Calculations on trigonal Hf$_{2}$Zr$_{3}$N$_{4}$ (space group P$\bar{3}$m1) (under biaxial strain of +1.5% in the (0001) plane) with PBEsol (remark: doubtful: the average over energy may be far from the value at the Fermi level itself, and can even change the other way) yield a density of states within about 0.2 eV of the Fermi level of 0.533 states/eV per atom. Calculations on tetragonal Ti$_{2}$Ir$_{2}$Co$_{2}$CdGa (space group P$\bar{4}$m2) with r2SCAN (remark: doubtful: the run may have ended in a false, metastable or unconverged electronic or spin state) yield an elastic constant C33 of 274.7 GPa and an elastic constant C44 of 114.7 GPa. With PET-OMAD-S (machine-learned potential), we obtain for trigonal Y$_{2}$Pt$_{3}$PdZn$_{2}$ (space group P3m1) a bulk modulus of 124 GPa. With PET-OMat-S+D3(BJ) (machine-learned potential), we obtain for monoclinic Cd$_{5}$BeS$_{5}$Se (space group Cm) a lowest optical phonon at the zone centre (negative if imaginary) of 37.01 cm⁻¹.